First-principles data

MgHfCr4Ga2 (#123) | r2SCAN+rVV10 | electron effective mass for density of states calculations: 3.18 m_e | electron effective mass in the lightest direction: 1.00 m_e | electron effective mass in the heaviest direction: 1.27 m_e | vertical energy gap from the conduction band edge to the next band up: 0.15 eV | hole density-of-states effective mass: 1.44 m_e | minimum eigenvalue of the hole effective-mass tensor: 0.92 m_e
β-LiPb | r2SCAN+rVV10 | computed band-gap energy: 0.0 eV
VMo2SiC (#63) | r2SCAN, for the best-conducting or the mean polarisation | Epl of the lowest plasmon mode (best-conducting or average polarization): 23.70 eV
PbBr2 (P-62m), temperature: 300 | PET-OMAD, anharmonic (SCPH), static frequency at 300 K (on a structure that the potential relaxed and DFT didn't) | static-limit frequency of the softest q = 0 optical phonon at 300 K from SCPH with a machine-learned force field: -8 cm^-1